First-principles data

* SrIrZn (space group P-6m2): mBEEF density of electronic states g(E) within roughly 0.2 eV on either side of the Fermi level 0.341 states/eV per atom, average vF 6.837 10⁵ m/s
* Ti2FeH2 (space group #139): SevenNet-l3i5 (machine-learned potential) enthalpy of formation -0.4 eV per atom